formula	space group	functional	result
Li4GaF7	F-43m	r2SCAN	EFG Vzz (Li) 0.053 ×10²¹ V/m²; electric field gradient asymmetry η at the lithium nucleus 0.00; magnitude of e²qQ/h at the Li site 0.051 MHz; highest pure quadrupole resonance frequency of lithium 0.025 MHz; EFG Vzz (Ga) 0.00 ×10²¹ V/m²
Ca2RhTaO6	P21/c	r2SCAN	EFG Vzz (Ca) -2.15 ×10²¹ V/m²; electric field gradient asymmetry η at the calcium nucleus 0.19; magnitude of e²qQ/h at the Ca site 2.13 MHz; highest pure quadrupole resonance frequency of calcium 0.454 MHz; EFG Vzz (Rh) 1.44 ×10²¹ V/m²; electric field gradient asymmetry η at the rhodium nucleus 0.75
ZnSnGe2O6	C2/c	r2SCAN shifted to the HSE06 gap	photon energy at which the direct absorption coefficient reaches 1 μm⁻¹ 3.43 eV; computed blueshift of the absorption onset from the bandgap 0.10 eV; photon energy at which the direct absorption coefficient reaches 10 μm⁻¹ 3.97 eV; coefficient of direct absorption for 589 nm light 0.00 per μm; limiting efficiency of a 0.5-micrometre-thick solar cell based on the direct absorption spectrum 1.5 %
CaY2HfAs4	P2/m	r2SCAN	D(EF) with spin-orbit interaction 0.12 per eV per atom